Calculated properties

- CuNiTi in I4mm: r²SCAN field gradient Vzz (Ti) 0.86 ×10²¹ V/m², field gradient's asymmetry (Ti) 0.00, quadrupole coupling size (Ti) 5.12 MHz, highest NQR line (Ti) 1.10 MHz, field gradient Vzz (Ni) -2.52 ×10²¹ V/m², field gradient's asymmetry (Ni) 0.00
- Ni₉MnZr₂ in P4/mmm: r²SCAN field gradient Vzz (Zr) 0.23 ×10²¹ V/m², field gradient's asymmetry (Zr) 0.00, quadrupole coupling size (Zr) 0.981 MHz, highest NQR line (Zr) 0.294 MHz, field gradient Vzz (Mn) -0.35 ×10²¹ V/m², field gradient's asymmetry (Mn) 0.00
- UCdCaF₈ in I4̄m2: r²SCAN+U field gradient Vzz (F) -3.77 ×10²¹ V/m², field gradient's asymmetry (F) 0.95
- Al₅Cr in P6₃22: r²SCAN field gradient Vzz (Cr) 1.82 ×10²¹ V/m², field gradient's asymmetry (Cr) 0.14, quadrupole coupling size (Cr) 6.61 MHz, highest NQR line (Cr) 3.32 MHz
- Gd₄N₂SeS₂ in C2/m: r²SCAN field gradient Vzz (N) -1.96 ×10²¹ V/m², field gradient's asymmetry (N) 0.18, quadrupole coupling size (N) 0.970 MHz, highest NQR line (N) 0.772 MHz, field gradient Vzz (Se) 5.53 ×10²¹ V/m², field gradient's asymmetry (Se) 0.70
- Ce₂S₃F in Ibam: r²SCAN field gradient Vzz (F) 4.71 ×10²¹ V/m², field gradient's asymmetry (F) 0.11
- K2SrCr2O8 in R-3m: r²SCAN field gradient Vzz (K) -2.05 ×10²¹ V/m², field gradient's asymmetry (K) 0.00, quadrupole coupling size (K) 2.99 MHz, highest NQR line (K) 1.50 MHz, field gradient Vzz (Sr) -11.1 ×10²¹ V/m², field gradient's asymmetry (Sr) 0.00
- UK₂O₂Se₂ in C2/m: r²SCAN field gradient Vzz (O) 0.86 ×10²¹ V/m², field gradient's asymmetry (O) 0.58, quadrupole coupling size (O) 0.530 MHz, highest NQR line (O) 0.150 MHz, field gradient Vzz (Se) -11.5 ×10²¹ V/m², field gradient's asymmetry (Se) 0.10
- SrAuSb in P-6m2: r²SCAN+rVV10 field gradient Vzz (Sr) -0.82 ×10²¹ V/m², field gradient's asymmetry (Sr) 0.00, quadrupole coupling size (Sr) 6.03 MHz, highest NQR line (Sr) 1.01 MHz, field gradient Vzz (Sb) -23.4 ×10²¹ V/m², field gradient's asymmetry (Sb) 0.00
- Zn₅Pt₆Co in Immm: r²SCAN field gradient Vzz (Co) -3.50 ×10²¹ V/m², field gradient's asymmetry (Co) 0.03, quadrupole coupling size (Co) 35.5 MHz, highest NQR line (Co) 7.61 MHz
- Bi₂ZnK₂Rb₂ in R3̄m: r²SCAN+rVV10 field gradient Vzz (Rb) 5.03 ×10²¹ V/m², field gradient's asymmetry (Rb) 0.00, quadrupole coupling size (Rb) 16.2 MHz, highest NQR line (Rb) 8.12 MHz, field gradient Vzz (K) 0.52 ×10²¹ V/m², field gradient's asymmetry (K) 0.00
- Ba2RhO4 in I41/acd: r²SCAN field gradient Vzz (Ba) 1.79 ×10²¹ V/m², field gradient's asymmetry (Ba) 0.62, quadrupole coupling size (Ba) 10.2 MHz, highest NQR line (Ba) 5.43 MHz, field gradient Vzz (Rh) -5.77 ×10²¹ V/m², field gradient's asymmetry (Rh) 0.00
- HfY₄P₅ in I4/mmm: r²SCAN field gradient Vzz (Hf) -22.1 ×10²¹ V/m², field gradient's asymmetry (Hf) 0.00, quadrupole coupling size (Hf) 1801 MHz, highest NQR line (Hf) 386 MHz
- BiAg₅Se₄ in Immm: r²SCAN field gradient Vzz (Bi) 1.92 ×10²¹ V/m², field gradient's asymmetry (Bi) 0.60, quadrupole coupling size (Bi) 19.6 MHz, highest NQR line (Bi) 3.18 MHz
- Sn₅Ir₄Ba₂ in Cmcm: r²SCAN field gradient Vzz (Ba) 11.8 ×10²¹ V/m², field gradient's asymmetry (Ba) 0.20, quadrupole coupling size (Ba) 67.2 MHz, highest NQR line (Ba) 33.8 MHz
- CuYSrTe₂S in Cmcm: r²SCAN+rVV10 field gradient Vzz (Cu) -0.67 ×10²¹ V/m², field gradient's asymmetry (Cu) 0.41, quadrupole coupling size (Cu) 3.56 MHz, highest NQR line (Cu) 1.83 MHz, field gradient Vzz (Te) 12.9 ×10²¹ V/m², field gradient's asymmetry (Te) 0.43